Simulation summary

Within PBEsol, CaF2-type cobalt disilicide is found to have a density of states at the Fermi level of 0.343 states/eV per atom and a mean Fermi velocity of 7.535 10⁵ m/s.